## oxygen vacancy (V_O) close to the interface between amorphous La2O3 and amorphous SiO2, z = 1.6 Å into amorphous SiO2, with z = 0 at interface 1
r²SCAN results
remark: one site in one model; shallow levels aren't counted; the defect moves or rebonds away from this site
stable charge with the Fermi level at the VBM of amorphous La2O3: 2 e
stable charge with the Fermi level at the CBM of amorphous La2O3: 0.00 e

## bare Rh(111), band of the antisymmetric deformation of CH3 bonded to C (mixed with the umbrella of CH3 bonded to C; the lower in wavenumber of 2 such; one mode per cell) at the reacting site before the step Et* + H* → C2H6 (earlier: C2H6 dissociates at a bond to H), 1.0 nm² cell
rev-vdW-DF2 results
remark: such values missed their lab check in r2SCAN+rVV10
harmonic wavenumber: 1341 cm-1

## Cu(100) (clean surface), Zr atom (bonded to 4 Cl, and to 5 Cu of the surface) of intact adsorbed ZrCl4, 0.99 nm⁻² coverage
RPBE ΔSCF on r²SCAN+rVV10 geometries results
remark: its lab check passed, but had no case like this; its calibration, in a metal, may not carry over; less sure for a transition metal in a compound
core-level Zr 3d5/2 binding energy (from the Fermi level, calibrated to one measured line): 180.41 eV

## interstitial C at the coincidence interface of Si-terminated CoSi2(111) with N-terminated wurtzite AlN(000-1), lowest-energy interstitial site, 1 solute per 1.10 nm², 9:13 surface-cell coincidence, twist 13.9°, AlN strain 0.7% and 0.7%
r²SCAN results
remark: not checked against measurements; an idealized interface, with no sites tried inside the AlN; it's nearly two separate defects in one place
segregation energy from its most stable form, which pushes one Co off its site into an interstice, in bulk CoSi2 (negative if bound): -1.97 eV

## monoclinic hafnium(IV) oxide, complex of aluminum incorporated on the hafnium sublattice and an oxygen vacancy, on O bonded to 3 Hf at 2.08 Å on average, magnetization 0 μB per cell at charge +1 and 1 μB per cell at charge 0
HISS results
remark: such values missed their lab check
relaxation energy (charge +1, from the geometry of charge 0): 1.27 eV
Huang Rhys factor (charge +1, from the geometry of charge 0): 40
effective phonon energy (charge +1, along the +1/0 configuration coordinate): 27 meV
relaxation energy (charge 0, from the geometry of charge +1): 1.22 eV
Huang Rhys factor (charge 0, from the geometry of charge +1): 39
effective phonon energy (charge 0, along the +1/0 configuration coordinate): 27 meV

## hydroxyl-terminated β-Ga2O3(010), 5.8 terminal OH and 5.8 bridging OH per nm², reaction O-H* + AlCl3 → O-AlCl2* + HCl (first ligand exchange), cell cross-section 1.37 nm² parallel to the surface
RPBE//r²SCAN+rVV10 results
remark: not checked against measurements
adsorption energy before reaction (negative if bound): -0.99 eV
reaction energy (from the separated reactants to the separated products): -0.93 eV
reaction energy (from the separated reactants to the separated products, at the best site found): -1.42 eV
reaction energy (from the separated reactants to the adsorbed products, before desorption): -1.07 eV
desorption energy of the gaseous product: 0.14 eV

## reaction MoH2Cp2* → MoH2(Cp)* + (Cp)* on Mo/N-terminated β-Mo2N(001)
harmonic transition-state theory on RPBE//rev-vdW-DF2 results
remark: an adsorbate's ring lies on the surface, and has nearly left its metal; it probably has a faster way to split
log10 of the forward rate constant in s⁻¹ (200 °C): 13.0
log10 of the forward rate constant in s⁻¹ (300 °C): 13.1
log10 of the forward rate constant in s⁻¹ (400 °C): 13.1

## heavily silicon-doped InAlP2 (P-4m2) with 12.5% indium-site substitution (1.4×10²¹ cm⁻³), ordered alloy, neutral dopants in a periodic supercell, undoped r2SCAN lattice parameters, without SOC
TASK on r²SCAN geometries results
remark: the same calculation in HSE06 missed its lab check; the band edge that is followed isn't the host's outermost in this method
calculated change in the band gap on doping (between the host-like band edges): -0.148 eV